Computed values

At the DFT-r2SCAN level, PdCd2Ga (P63/mmc) shows a bulk modulus of 98 GPa. At the DFT-r2SCAN level, SrMg4Ge2 (#136) shows a bulk modulus of 49 GPa.